Computed values

## TiIrO4, (100) film, about 10 Å thick ({110} on the underlying tetragonal axes), with S for the outermost O
vdW-DF-C09 results
E_vac − EF: 6.22 eV

## indium vanadium carbide (InVC₂) (space group R3m), neutral Va_In center, 28-site supercell
PBEsol results
average outward breathing displacement of the defect's nearest neighbours: 0.016 Å
maximum atomic displacement in the host lattice: 0.257 Å

## WMo2S3Se3 (space group Cm)
LAK results
remark: doubtful: it includes the strain energy of another functional's geometry
E_form: -0.75 eV atom⁻¹

## GeSi₅ (space group Pm)
LAK results
calculated maximum gap around the Fermi energy: 1.063 eV
calculated energy of the lowest unoccupied state relative to the highest occupied state: 1.063 eV

## cadmium zinc oxide (CdZn₂O₃) (space group P3m1), (112̄0) slab, 8.4 Å thin film
PBEsol+D3 results
calculated energy band gap: 0.96 eV

## AlN (space group Fm-3m), (001) surface, 10.1 Å film
PBE+D4 results
ionization potential (IP): 4.89 eV
lab value: AlN (P63mc): ionisation energy 9.5 eV (air-exposed epitaxial film, unchanged after sputter and anneal, synchrotron ARUPS)

## ordered Si₁.₅Ge₀.₅C (space group Imm2), (100) slab, 9.6 Å thin film
PBEsol results
average nearest-neighbour interatomic distance: 1.947 Å
film thickness (nucleus to nucleus): 9.426 Å
minimum atomic pair distance r_min: 1.795 Å

## Hg₂INaS (space group P4/mmm)
PBE results
ρ_calc: 6.093 g cm⁻³
average nearest-neighbour interatomic distance: 2.907 Å
lattice parameter along the a axis: 5.308 Å
c: 5.641 Å
avg. distance from Na to its 2 NNs: 2.821 Å
avg. distance from Hg to its 2 NNs: 2.654 Å

## Al3PAs2 (space group I-4m2)
B3LYP results
calculated maximum gap around the Fermi energy: 2.790 eV
calculated energy of the lowest unoccupied state relative to the highest occupied state: 2.790 eV

## AgAuSn (space group I4mm), (100) surface, 7.3 Å film
revPBE results
calculated energy band gap: 0.00 eV

## TiPtSe3Te, As substituting for Te in a sheet, 12.5% As
PBEsol results
D(E) averaged from about 0.4 eV below to about 0.4 eV above EF: 0.245 states/eV per atom

## NaCrSe2 (space group R-3m)
r2SCAN results
maximum atom-resolved spin moment: 2.973 Bohr magnetons
lab value: ordered moment 2.3 μB (for Cr, neutron diffraction)

## barium strontium tin oxide (Ba₂SrSn₃O₉) (space group P3̄m1)
MACE-MPA-0 (machine-learned potential) results
bulk modulus B: 135 GPa

## ordered Sc₀.₅Al₀.₅N (space group Cm), Sr_Sc center (site 2 of 3), 8.33% Sr-doped
PBE results
total magnetic moment per cell: 0.999 Bohr magnetons
maximum atom-resolved spin moment: 0.367 Bohr magnetons

## BiRuO3 (space group R3c), (11-20) surface, 5.8 Å film
r2SCAN results
E_vac − EF: 4.39 eV

## ordered Ga₀.₈Al₀.₂As (space group Cm), (010) slab, 8.2 Å thin film
PBE0@PBE results
EA: 3.39 eV

## wurtzite ZnS (space group P63mc), (11-20) surface, 5.7 Å film
HSE06@PBE results
calculated energy band gap: 3.98 eV
lab value: bulk ZnS (2H, P63mc): band gap 3.91 eV (2 K, gap at Gamma)

## CHfN₂Nb₂ (space group P3̄m1), O_C center, sublattice concentration 1/4
PBEsol results
D(E) averaged from about 0.4 eV below to about 0.4 eV above EF: 0.299 states/eV per atom

## lead bromide (PbBr₂) (space group P3̄m1), 2D sheet, 2 layers thick
rev-vdW-DF2 results
cleavage energy Ecl: 0.18 J m-2

## PbGeAs2 (space group Cm)
MACE-MPA-0+D3(BJ) (machine-learned potential) results
E_form: 0.15 eV atom⁻¹

## intermetallic Li₅TlIn (space group R3m), Sn_Tl center, sublattice concentration 1/4
PBE results
D(E) averaged from about 0.4 eV below to about 0.4 eV above EF: 0.326 states/eV per atom

## YVAs4 (space group Pmn21), (100) surface, 5.3 Å film
PET-OMat-S (machine-learned potential) results
surface energy per unit area: 0.72 J m-2

## Bi₃SbSe₃Te₃ (space group Cm), 2D sheet, 2 layers thick
PBE+D3(BJ) results
calculated smallest valence-to-conduction band gap at the same k-point: 0.490 eV

## niobium molybdenum sulfide (NbMo₃S₈) (space group Pmm2), neutral V_S center (site 3 of 4), vs. pure elements, 24 atoms/cell
PBE+D3(BJ) results
E_form: 2.93 eV